{"compound": "amorphous SiO2 slab bearing 4.1 OH per square nanometer of surface", "system": "band of the bend of OH bonded to Si (mixed with the Si-O stretch of OH bonded to Si; motion of the slab's own bonds; the highest in wavenumber of 4 such; one mode per cell) at the reacting site after the step O-H* + O-MoCl4* → (O)2MoCl3* + HCl (earlier: MoCl5 binds at O-H and loses Cl as HCl), computational cell 1.5 nm² in area", "method": "r2SCAN+rVV10", "remark": "one small patch, and a learned potential made the glass; the product may have lower forms", "assigned motion's contribution to the vibrational band [%]": 46}